Calculated properties

We ran HSE06+D3 on a 2D sheet of CdI2-type silicon disulfide (1L) and found that its cleavage energy is 0.25 J/m².
When a 2D sheet of BrHHfS (R3m, #160) (1L) is calculated with r2SCAN+D3(BJ), the cleavage energy is 0.39 J/m².
When a 2D sheet of N₂S₃Cl₂ (thiodithiazyl dichloride) (P2₁, #4) (1L) is calculated with PET-MAD-S 1.6+D3(BJ) (machine-learned potential), the cleavage energy is 0.33 J/m².
We ran HSE06+D3 on a 2D sheet of 1T-calcium iodide (1L) and found that its cleavage energy is 0.11 J/m².
When a 2D sheet of MgMoO₄ (magnesium molybdate) (C2/c, #15) (1L) is calculated with HSE06+D3, the cleavage energy is 0.32 J/m².
When a 2D sheet of PtS₂Se₂Sn (C2/m, #12) (1L) is calculated with r2SCAN+D3(BJ), the cleavage energy is 0.35 J/m².
We ran r2SCAN+D3(BJ)-ATM on a 2D sheet of MoSSe₃W (P2₁/m, #11) (4 monolayers) and found that its cleavage energy is 0.34 J/m².
We ran MACE-MPA-0+D3(BJ) (machine-learned potential) on a 2D sheet of Ga₅InS₂Te₄ (Cm, #8) (1L) and found that its cleavage energy is 0.26 J/m².